Calculated properties

r²SCAN molecular dynamics predicts that one impact of a neutral 25 eV H atom on initially clean buckled-dimer Si(100)-p(2×2) with 13.5 F atoms added per nm² (normal incidence (θ = 0°), target point 0.1 Å from the highest Si atom, passing 1.30 Å from F 0.8 Å above the top and 1.50 Å from F 0.6 Å above the top, slab held at 0 K, depth below the uppermost host atom (negative values above it)) (remark: the pseudopotentials make the closest collision's repulsion too low; one trajectory, not a mean) has a projectile depth d(t = 5.7 fs) of -1.16 Å, a projectile depth d(t = 6.7 fs) of -1.79 Å, a projectile depth d(t = 7.7 fs) of -2.41 Å and a projectile depth d(t = 8.6 fs) of -3.02 Å. r²SCAN molecular dynamics gives one impact of a neutral 15 eV Ar atom on a-Al2O3 with F (reconstructed) (impact along the surface normal, aimed at 0.1 Å from the centre of the broadest gap between the top-lying atoms, b = 0.39 Å relative to Al 1.4 Å below the top and b = 1.55 Å relative to O 0.9 Å below the top, slab at 0 K, depths from the host's highest atom, sign negative above it) (remark: one trajectory, not a mean; a learned potential made the glass) a projectile depth d(t = 1.3 fs) of -2.51 Å, a projectile depth d(t = 8.9 fs) of -1.86 Å, a projectile depth d(t = 16.6 fs) of -1.21 Å, a projectile depth d(t = 24.5 fs) of -0.57 Å, a projectile depth d(t = 32.4 fs) of -0.10 Å and a projectile depth d(t = 44.8 fs) of -0.03 Å.